Simulation summary

Crystal & Space group & System & Method & Remark & Result \\
\hline
Sn-doped polar orthorhombic HfO$_2$ (Pca2₁) with Sn on 6.25% of cation sites & - & ε = 0% (biaxial), (001) film, Hf$_{30}$Sn$_2$O$_{64}$ SQS supercell, uniform P reversal, oxygen moving across the cation planes via a Pbcm structure & r2SCAN+rVV10 & this method missed its lab check; real films switch at far lower fields & intrinsic coercive field for forward switching, from the steepest slope of the energy path 17.1 MV/cm; intrinsic coercive field from the maximum slope of the switching path, backward 17.2 MV/cm \\
Cl_Se + Cl_Se (top–bottom nearest neighbors) in WSe$_2$ (2H, free-standing monolayer) & - & - & r2SCAN+rVV10 & such values missed their lab check & (+2/+1) thermodynamic transition level above the valence band edge 0.16 eV; (+2/+1) thermodynamic transition level below the conduction band edge 1.54 eV; ε(+2/+1) vs. vacuum -5.19 eV; (+1/0) thermodynamic transition level above the valence band edge 0.65 eV; donor ionization energy (+1/0) 1.05 eV; ε(+1/0) vs. vacuum -4.70 eV \\
RhCl3···CH3C(O)OH reactant complex on the gas-phase protonolysis pathway to Rh(CH3C(O)O)Cl2 + HCl & - & singlet state & ωB97X-D3(BJ) & - & Rh–Cl separation for the bond that undergoes scission in the reaction 2.21 angstrom; Mayer bond order (MBO) of the Rh–Cl bond cleaved during the reaction 0.97; H–O separation for the bond that undergoes scission in the reaction 0.99 angstrom; Mayer bond order (MBO) of the H–O bond cleaved during the reaction 0.87; distance between the Rh and O atoms that become bonded in the reaction 2.10 angstrom; MBO of the Rh–O bond that forms in the reaction 0.33 \\
ordered Hf$_{0.5}$Zr$_{0.5}$O$_2$ & Pc & W–vacancy defect pair (W$_{\mathrm{Hf}}$–Vac$_{\mathrm{Hf}}$), polar orthorhombic phase, Hf and Zr in alternate (001) planes, charge -1, spin 1/2, about C1 symmetry, nucleus: Hf with 7 O at 2.02 to 2.26 Å, 2.12 Å from the atom with the most spin & HSE & this charge is never the stable one & net unpaired spin inside the atomic Voronoi polyhedron -0.012 electrons; integrated s spin density inside the atomic PAW sphere -0.001 electrons; N$_d$↑ − N$_d$↓ in the atom's PAW sphere -0.012 electrons \\
α-In$_2$Se$_3$-type Ga$_2$O$_3$ monolayer & - & relaxed from polar initial positions, fourfold metal on the lower side, sixfold on the upper & r2SCAN+rVV10 & - & in-plane lattice constant 3.038 angstrom \\
amorphous InGaZnO4 (cooled at 3 K/ps) & - & O atom (bonded to 1 In and 2 Ga; 2.98 Å from the defect) at an O vacancy with one H 3.7 Å away (charge -1; as H on metal; the missing O was bonded to 1 In, 1 Ga and 2 Zn; the metals nearest to the vacant site are Ga at 1.2 Å, Ga at 1.7 Å, Ga at 2.8 Å, Zn at 3.0 Å and In at 3.3 Å) & r²SCAN & such values missed their lab check; a learned potential made the glass; it may ionize in a larger cell; metals trap two of the electrons, and in HSE06 such forms are almost never as stable as charge +1 & ¹⁷O quadrupolar coupling constant C_Q 3.99 MHz; quadrupole asymmetry parameter η 0.34 \\
alpha-quartz SiO$_2$ & - & Mg–vacancy defect pair (Mg$_{\mathrm{Si}}$–Vac$_{\mathrm{O}}$), total magnetization (μB): 1 for q = -1, 0 for q = -2, metastable minimum for q = -2 & r²SCAN & such barriers missed their lab check, and real ones can be far lower & classical barrier for electron capture at charge state -1 (configuration-coordinate diagram) 0.01 eV; E$_b$ (Marcus), electron capture, q = -1 0.03 eV; Marcus activation energy for hole capture by the defect in charge state -2 1.16 eV \\
Hf & P6$_3$/mmc & vacancy-mediated Rh diffusion, substitutional on the Hf site, paired with V_Hf & PBEsol on r2SCAN geometries & not checked against measurements & barrier to migration parallel to the (001) plane 0.78 eV; upper bound on the migration barrier for three-dimensional diffusion 0.78 eV; maximum saddle-point energy of the dopant-moving jumps, with the lowest dopant–vacancy pair as zero 0.78 eV; solute–vacancy binding energy (positive = attractive) 0.11 eV \\